When Si: silicon with 1 P and 2 Sb added, and 4 Si removed, in charge state +2, structure f7b22e is calculated with PBEsol, the E_rel (start = 0) is -0.34 eV.